With r2SCAN meta-GGA, we obtain for the AgCo<sub>2</sub>Ir(11-20) surface (R-3m) (5.3 Å slab) a DOS within ~0.2 eV of E<sub>F</sub> of 0.724 states/eV per atom, a near-E<sub>F</sub> spin polarization of -28.50 % and a maximum local spin moment of 2.119 Bohr magnetons.

Calculations on Pd2Ni (I4/mmm) with DFT (PBEsol) yield a DOS within ~0.4 eV of E<sub>F</sub> of 1.481 states/eV per atom, a near-E<sub>F</sub> spin polarization of -46.31 % and a maximum local spin moment of 0.839 Bohr magnetons.

Calculations on the (100) surface of rutile CrO2 (P42/mnm) (11.0 Å film) with r2SCAN meta-GGA yield a DOS within ~0.2 eV of E<sub>F</sub> of 0.310 states/eV per atom, a near-E<sub>F</sub> spin polarization of 100 % and a maximum local spin moment of 2.358 Bohr magnetons.

With DFT-LDA, we obtain for the (111) surface of Cu3Sn (Pm-3m) (8.8 Å film) a DOS within ~0.2 eV of E<sub>F</sub> of 0.439 states/eV per atom.

Calculations on Mg<sub>2</sub>TeS<sub>5</sub> (C2/c) with r2SCAN meta-GGA yield a V/N of 21.9 Å³/atom.

Calculations on Mn<sub>Ni</sub> (site 1 of 4) in Ni<sub>7</sub>Pt<sub>3</sub>Fe<sub>4</sub> (P4/mmm) (dopant: Mn, 14.3%) with DFT-LDA yield a DOS within ~0.4 eV of E<sub>F</sub> of 1.238 states/eV per atom, a near-E<sub>F</sub> spin polarization of -18.04 %, a net spin magnetisation per cell of 15.54 Bohr magnetons and a maximum local spin moment of 2.577 Bohr magnetons.

Calculations on Cu<sub>Ni</sub> in NiMgSi (P4/nmm) (1 in every 8 substituted) with DFT (PBEsol) yield a ΔE<sub>sub</sub> of 0.77 eV.

Calculations on Rh<sub>Ir</sub> in IrCs<sub>3</sub>O<sub>4</sub> (I4/mmm) (1 in every 4 substituted) with HSE06 hybrid DFT (remark: doubtful: it includes the strain energy of another functional's geometry) yield a ΔE<sub>sub</sub> of 1.42 eV.